Calculated properties

We ran r2SCAN on orthorhombic Pd4NiCuSn2 (Pmmm, No. 47) and found that its a is 3.894 Å, its unit cell dimension b is 4.029 Å and its cell parameter along the c axis is 7.704 Å.
When NpPd2Si2 (I4/mmm) is calculated with PBEsol (remark: not the ground state), the a is 4.014 Å, the cell parameter along the c axis is 10.25 Å, the theoretical density is 10.18 g/cm3, the mean nearest-neighbour distance is 2.516 Å and the minimum interatomic distance is 2.305 Å.